Simulation summary

* ordered Ba0.5Sr0.5Sc2O4 [No. 162]: rigid-ion Morse (force field) mean atomic volume 17 Å^3/atom
* Nb2CoCu [No. 139], +3% uniaxial strain along [110], other dimensions held: r2SCAN density of states within about 0.2 eV of the Fermi energy 0.910 states/eV per atom, E_strained − E_unstrained 12.88 meV per atom, uniaxial tensile stress (negative in compression) 8.959 GPa
* ordered CoS0.5Se0.5 [No. 122]: PET-OMat-S (machine-learned potential) formation energy -0.2 eV/atom
* AuAgIn2 [No. 156], at 3 GPa: r2SCAN (remark: doubtful) ⟨v_F⟩ 10.09 10⁵ m/s
* Ti3VS3Se5 [P3m1]: r2SCAN+D3(BJ) density of states within about 0.4 eV of the Fermi energy 0.345 states/eV per atom, spin polarization P close to the Fermi level 10.20 %, maximum local spin moment 1.168 Bohr magnetons
* K3Ag3SbAs [No. 160], at 6 GPa: HSE06 photon energy at which the absorption coefficient reaches 10 μm⁻¹ 2.158 eV, reflectivity R(λ = 589 nm) 32.29 %, refractive index n (λ = 589 nm) 3.583, extinction coefficient at 589 nm 0.402, refractive index n (λ = 193 nm) 1.295, extinction coefficient at 193 nm 1.455
* BaCuSbTe3 [No. 11]: SG4 mean atomic volume 31 Å^3/atom
* VZrPt2S8 [P3m1], at 1 GPa: r2SCAN+D3(BJ) magnetic moment per atom 0.1 μB per atom